Computed values

PET-OMAD-S (machine-learned potential) predicts that BaMgGe (space group Pnma) has a shear modulus (Hill average) of 25.26 GPa, a Young's modulus (Hill average) of 61.17 GPa, a highest zone-centre vibration of the computed cell of 228.5 cm⁻¹, a Poisson's ratio (Hill average) of 0.211, a longitudinal speed of sound in a polycrystal of 3.816 km/s and a transverse speed of sound in a polycrystal of 2.311 km/s.